Formula	Symmetry	Functional	Remark	Result
C4H4O2	P-1	r2SCAN+rVV10 shifted to the HSE06 gap	-	threshold energy for direct absorption of 1 per micrometer 5.31 eV; theoretical excess of the optical onset over the energy gap 0.15 eV; threshold energy for direct absorption of 10 per micrometer 5.52 eV; α at 589 nm (direct transitions only) 0.00 per μm; ideal PCE at 0.5 μm absorber thickness (direct transitions only) 0.0 %
InS$_{6}$ScY$_{2}$	R3, No. 146	DFT (r2SCAN)	-	average Bader volume of Y 14.8 Å^3; average Bader volume of Sc 10.3 Å^3; average Bader volume of In 15.6 Å^3; average Bader volume of S 29.9 Å^3
Li$_{3}$S$_{6}$TbY$_{2}$	C2/m, No. 12	r2SCAN shifted to the HSE06 gap	-	long-wavelength index of refraction 2.31; high-frequency relative permittivity 5.35; optical constant n at 589 nm 2.43; long-wavelength refractive-index anisotropy 0.089; birefringence value (Δn) at λ = 589 nm 0.108; ν$_{d}$ 15
Ti10Ge3Sb3	P-62m	DFT (r2SCAN)	-	absolute value of the nuclear quadrupole coupling constant of antimony 156 MHz; highest Sb NQR frequency 42.3 MHz
Hf$_{4}$RhZn$_{3}$	P4/mmm, No. 123	DFT (r2SCAN)	-	real permittivity ε′ at 633 nm 0.30; imaginary part of the relative permittivity at 633 nm 25
Ba$_{5}$F$_{2}$N$_{4}$Zr	Amm2, No. 38	DFT (r2SCAN)	-	hole effective mass along b 0.93 mₑ; hole effective mass along c 1.0 mₑ; effective hole mass parallel to a 13 mₑ
O$_{4}$RhSr$_{2}$	I4/mmm, No. 139	DFT (r2SCAN)	-	average Bader volume of Sr 16.3 Å^3; average Bader volume of Rh 10.2 Å^3; average Bader volume of O 13.2 Å^3
CsGdMnSe$_{3}$	Cmcm, No. 63	r2SCAN+rVV10	-	largest sphere-integrated spin magnetic moment 6.99 μ_B; min E(other magnetic orders) − min E(altermagnetic orders) -15 meV per magnetic atom
FeScSi	Pnma, No. 62	DFT (r2SCAN)	-	d(log moment)/d(log volume) 1.28; bulk modulus of elasticity 111 GPa
C$_{2}$Ni$_{4}$Sr	Cmmm, No. 65	DFT (r2SCAN)	-	L* value 73; a* (CIELAB colour) 0.00; CIE b* -4; CIE 1976 a,b chroma 4
BaGe$_{2}$Ir$_{2}$	I4/mmm, No. 139	DFT (r2SCAN)	-	5p orbital population per Ba atom (occupied states) 6.0; Ba 5p-band center vs. E$_{F}$ (occupied states) -13.83 eV; 5d orbital population per Ir atom (occupied states) 8.1; Ir 5d-band center vs. E$_{F}$ (occupied states) -3.11 eV; 4s orbital population per Ge atom (occupied states) 1.6; Ge 4s-band center vs. E$_{F}$ (occupied states) -9.10 eV
Ba$_{2}$H$_{18}$Mg$_{7}$	P$\bar{1}$, No. 2	r2SCAN + SOC	-	r2SCAN E$_{g}$ w/ SOC 4.38 eV
Gd2FeCo2	Immm	DFT (r2SCAN)	-	shortest Fe–Co bond length 2.41 angstrom; shortest Gd–Co bond length 2.93 angstrom
Br$_{4}$LiMn	P2/m, No. 10	r2SCAN+U+rVV10	-	theoretical E$_{g}$ 0.0 eV
SmZrF7	P21	hybrid DFT (HSE06)	4f levels left out	theoretical E$_{g}$ 8.4 eV
Ga$_{4}$Ir$_{3}$NiY$_{2}$	P$\bar{4}$m2, No. 115	DFT (r2SCAN)	-	real permittivity ε′ at 633 nm -2.7; imaginary part of the relative permittivity at 633 nm 18
Br$_{6}$GeScTl	P312, No. 149	r2SCAN+rVV10	-	average Bader volume of Tl 32.5 Å^3; average Bader volume of Sc 10.5 Å^3; average Bader volume of Ge 17.3 Å^3; average Bader volume of Br 38.6 Å^3
AuZr	P4/mmm, No. 123	DFT (r2SCAN)	-	ħω_p 6.33 eV; rms electron group velocity at E$_{F}$ 5.94 ×10⁵ m/s; electrical resistivity times electron MFP 7.77 ×10⁻¹⁶ Ω m²; lowest free-carrier plasma energy 5.93 eV; plasma frequency along the direction where it is highest 6.52 eV; ρλ product along the best axis 7.14 ×10⁻¹⁶ Ω m²
Ac$_{2}$AgIrO$_{8}$	P$\bar{1}$, No. 2	DFT (r2SCAN)	-	magnetization M 0.0 μB/atom
LaPt$_{10}$Sr	Pmmm, No. 47	DFT (r2SCAN)	-	modulus of elasticity in shear 76.0 GPa; Young's modulus 201 GPa; lateral contraction ratio ν 0.32; density ρ 16.1 g cm⁻³; bulk modulus of elasticity 183 GPa; universal anisotropy 0.15
I$_{6}$In$_{2}$PuTl	R3, No. 146	r2SCAN+U	-	saturation magnetic polarisation J$_{s}$ 0.12 T
Au$_{4}$Bi	Imma, No. 74	DFT (r2SCAN)	-	average Bader volume of Au 19.9 Å^3; average Bader volume of Bi 21.2 Å^3
BF$_{5}$Pd	P4/n, No. 85	DFT (r2SCAN)	-	electron density-of-states effective mass 39 mₑ; CB effective density of states at 300 K 6e+21 cm⁻³; ΔE to next CB (same spin) 0.00 eV; hole effective mass 1.1 mₑ; density-of-states mass m$_{d}$* for holes 11 mₑ; effective DOS N$_{v}$ (T = 300 K) 8.9e+20 cm⁻³
Mo$_{6}$S$_{4}$Se$_{4}$Y	P1, No. 1	DFT (r2SCAN)	-	stiffness matrix element C$_{45}$ 0.5 GPa; stiffness matrix element C$_{46}$ -7.9 GPa; stiffness matrix element C$_{56}$ 10.4 GPa